1. a single Ag adatom at a B step (with a triangular microfacet) of Al(111): transition-state theory on r²SCAN+rVV10 (remark: this method missed its lab check on barriers; the prefactor is assumed, and may be tenfold off) rate per path of descending the step by exchange (25 °C) 5.2e+10 s⁻¹